Compound; Symmetry; System; Theory; Remark; Surface energy per unit area [J/m2]
Cs₂ThCl₄F₂; C2/m; (2 0 1̄) face; r2SCAN+rVV10; -; 0.20
CoRuGa₂; Fm3̄m; (1 1 1) face; r2SCAN; -; 1.72
InAl₄N₅; P2₁; (1 0 2) face; r2SCAN; -; 2.15
MoPt2; Immm; (015) surface; r2SCAN; -; 2.54
IrPO4; Cmcm; (221) surface; r2SCAN; -; 1.60
MgCu2-type HfMo₂; -; (1 1 0) face; r2SCAN; -; 2.94
Mg₅InAl₉Te₂₀; P1; (3 1̄ 1) face; r2SCAN+rVV10; -; 0.57
Cs₂(SH)(SeH); Pm; (0 1 0) face; r2SCAN+rVV10; perhaps lowered by a distortion; 0.23
Zr₃Si₂C₂; P3̄m1; (101̄2) face; PBEsol; -; 1.52
Nb₂S₅; P321; (101̄0) face; r2SCAN+D4; perhaps lowered by a distortion; 0.22
Na₃CaTi₄Si₈O₂₄; P2; (1 1 0) face; r2SCAN; may be polar; 1.03
Cu6PtO8; Immm; (112) surface; r2SCAN; -; 1.20